First-principles data

r2SCAN run on a-InGaZnO₄ at a low density of 4.75 g/cm³, O atom (bonded to 2 In and 1 Zn; 2.90 Å from the defect) at interstitial H (charge -1; as H on metal; nearest metals Zn at 1.6 Å, In at 2.1 Å, Zn at 2.1 Å, Ga at 3.0 Å and In at 3.2 Å) (remark: not checked against measurements; a learned potential made the glass; usually not the lowest form at this charge; without the cell's charged background, about 0.2 eV higher per unit of positive charge; with the core hole its sign may differ) finished: initial-state ΔBE(O 1s) vs. the O mean in the defect-free film = -0.16 eV, change in the atom's initial-state O 1s binding energy on introducing the defect = -0.06 eV